Simulation summary

wurtzite Al0.75Sc0.25N with Ca on 8.33% of the cation sites and Ti on 8.33% of the cation sites, stress-free, one quasi-random Al28Sc12Ti4Ca4N48 cell
functional: DFT (PBEsol)
remark: not checked against measurements
lattice constant a: 3.311 Å
cell length c: 4.985 Å

H_i in a melt-quenched a-InGaZnO4 model, dT/dt = -3 K/ps during the quench, sample #7 (168 atoms), Fermi level at the CBM, relative to ½H2
functional: DD-PBE0
remark: a learned potential made the glass; not checked against measurements
formation energy of the most favorable site in the +1 charge state: -0.38 eV
defect formation energy at the lowest-energy site (q = -1, only the hydride counted for q = -1): 0.28 eV
defect formation energy at the lowest-energy site (q = -1, OH beside two trapped electrons): -0.24 eV